Computed values

YScO3 (100) [Pnma] covered by TmIn3 (110) [Pm-3m] by r2SCAN+rVV10 → shortest distance across the interface 2.14 Å, interface dipole potential step ΔV 0.96 eV
Im-3m Li(110) on R-3 CaMgC2O6(10-14) by r2SCAN+rVV10 with HSE06 band edges (remark: this method failed a lab check: a barrier's change between two metals on one substrate) → electron barrier height 1.32 eV, hole barrier height 5.88 eV
MoSe2 (0001) [P6_3/mmc] on a CeO2 (111) [Fm-3m] substrate by r2SCAN+rVV10 with HSE06 band edges → valence band offset Ev(MoSe2) − Ev(CeO2) 1.79 eV, conduction band offset Ec(MoSe2) − Ec(CeO2) -0.28 eV
In (101)/Sr-terminated SrSnO3 (010) (orthorhombic perovskite structure) stack by r2SCAN+rVV10 → interfacial distance 2.76 Å
crystalline NiW on amorphous HfO2 by r2SCAN meta-GGA (remark: a learned potential made the glass; this method failed its lab check) → WF_eff 4.287 eV
crystalline Hf3ZrN4 on amorphous ZrO2 with 2 O/nm² between them by r2SCAN with HSE06 band edges (remark: a learned potential made the glass; doubtful) → hole barrier height 4.119 eV
V2MoO8 (010) [Cmm2] on a BaTiO3 (110) [P4mm] substrate by r2SCAN+rVV10 with HSE06 band edges → valence band offset Ev(V2MoO8) − Ev(BaTiO3) 0.16 eV, conduction band offset Ec(V2MoO8) − Ec(BaTiO3) -1.18 eV
Cu (111)/Si3N4 (10−10) (β-silicon nitride structure) stack by r2SCAN+rVV10 (remark: this method failed its lab check) → work of separation 2.02 J m-2, adhesion energy Wad (capped at twice the metal's surface energy) 2.02 J m-2, contact angle θ 85 degrees
Co (10-11) [P6_3/mmc] covered by Zr3GeO8 (103) [I-42m] by r2SCAN+rVV10 (remark: an idealized interface; this method failed its lab check) → relaxed-ion A/C of the interface 0.5 m²/F, relaxed-ion EOT penalty 0.2 Å
crystalline HfMoC2/a-Al2O3, interfacial oxygen 2 nm⁻² by r2SCAN with HSE06 band edges (remark: a learned potential made the glass; doubtful) → hole barrier height 4.514 eV
CuZn(110) on Ti2N(111) (anti-rutile structure) by r2SCAN+rVV10 → work of separation 2.46 J m-2, adhesion energy Wad (capped at twice the metal's surface energy) 2.46 J m-2, contact angle θ 58 degrees, interfacial distance 2.23 Å
bilayer with Bi2Se3 on top of PbI2 by r2SCAN+rVV10 with HSE06 band edges (remark: this method failed a lab check: barrier for holes) → valence band offset Ev(PbI2) − Ev(Bi2Se3) -0.512 eV
YSe (100) [Fm-3m] covered by Ni3N (10-11) [P6_322] by r2SCAN+rVV10 → work of separation 2.90 J m-2, shortest distance across the interface 2.21 Å, contact potential across the interface 1.71 eV
interface of In0.375Ga0.625As0.375Sb0.625 with GaSb0.875As0.125 on GaSb(001) by HSE06 + spin-orbit coupling → conduction band offset Ec(GaAs0.125Sb0.875) − Ec(In0.375Ga0.625As0.375Sb0.625) 0.282 eV, valence band offset Ev(In0.375Ga0.625As0.375Sb0.625) − Ev(GaAs0.125Sb0.875) -0.129 eV, calculated band gap Eg of In0.375Ga0.625As0.375Sb0.625 0.284 eV, calculated band gap Eg of GaSb0.875As0.125 0.438 eV
interface between YGa and diamond (110) by r2SCAN meta-GGA → interface energy 3.38 J m-2
Ba2BiSbO6 (01-12) [R-3] covered by MgGeAs2 (001) [I-42d] by r2SCAN+rVV10 → shortest distance across the interface 1.88 Å
interface between HfSi2 and diamond (110) by r2SCAN with HSE06 band edges (remark: this method failed its lab check) → electron barrier height 4.50 eV, hole barrier height 0.80 eV
NiSi (111) [Pnma] on KSmS2 (10-14) [R-3m] by r2SCAN+rVV10 with HSE06 band edges (remark: this method failed a lab check: a barrier's change between two metals on one substrate; 4f levels left out) → electron barrier height 1.24 eV, hole barrier height 1.85 eV
GaN/a-Be0.6Zr0.4O1.4 interface by r2SCAN meta-GGA (remark: a learned potential made the glass) → density of the insulating layer 4.107 g/cm³, optical permittivity of the dielectric 3.700
RbLuS2 (10-14) [R-3m] covered by Al (111) [Fm-3m] by r2SCAN+rVV10 (remark: this method failed a lab check: work of separation) → work of separation 0.57 J m-2
Re (0001)/HfO2 (110) (polar orthorhombic hafnia structure) stack by r2SCAN+rVV10 → interfacial distance 1.41 Å
AlNbO4 (001) [C2/m] covered by NiB (010) [Cmcm] by r2SCAN+rVV10 (remark: this method failed a lab check: work of separation) → work of separation 0.62 J m-2
HgIn (11-20) [R-3m] on BaAl2O4 (0001) [P6_322] by r2SCAN+rVV10 with HSE06 band edges (remark: this method failed a lab check: a barrier's change between two metals on one substrate) → electron barrier height 1.42 eV, hole barrier height 4.21 eV
Zn (0001)/Ta2O5 (111) (B-type pentoxide structure) stack by r2SCAN+rVV10 with HSE06 band edges → electron barrier height 0.88 eV
Pnma Ca2Ge(100) on P41212 TeO2(101) by r2SCAN+rVV10 → work of separation 2.66 J m-2, shortest distance across the interface 2.24 Å, interface dipole potential step ΔV -3.09 eV
WC (10-10) [P-6m2] covered by MgF2 (100) [P4_2/mnm] by r2SCAN+rVV10 (remark: this method missed its lab check) → ion-clamped dielectric constant of the film perpendicular to its plane 1.96
bilayer with MgPSe3 on top of SnS by r2SCAN+rVV10 with HSE06 band edges → conduction band offset Ec(MgPSe3) − Ec(SnS) -0.612 eV
crystalline Ta3ScN4 on amorphous HfSiO4 with 4.5 O/nm² between them by r2SCAN with HSE06 band edges (remark: a learned potential made the glass; doubtful) → hole barrier height 3.646 eV
Fe (111) [Im-3m] covered by SrF2 (111) [Fm-3m] by r2SCAN+rVV10 (remark: this method missed its lab check) → bulk static εzz of the film material (z along the film normal) 6.49, optical permittivity ε_opt of the film material (bulk crystal, along the film normal) 2.18
P213 FeSi(100) on Ia-3 In2O3(100) by r2SCAN+rVV10 with HSE06 band edges → valence band offset Ev(FeSi) − Ev(In2O3) 2.44 eV, conduction band offset Ec(FeSi) − Ec(In2O3) 1.30 eV
P4/mmm TaRu(101) on Pm-3m Ti3InN(100) by r2SCAN+rVV10 → work of separation 4.13 J m-2, shortest distance across the interface 2.13 Å, contact potential across the interface 1.08 eV
P-4m2 HgCdTe2(001) [zincblende (100)] on P-4m2 CdZnTe2(100) [zincblende (110)] by r2SCAN+rVV10 with HSE06 band edges → valence band offset Ev(HgCdTe2) − Ev(CdZnTe2) 0.09 eV, conduction band offset Ec(HgCdTe2) − Ec(CdZnTe2) -1.01 eV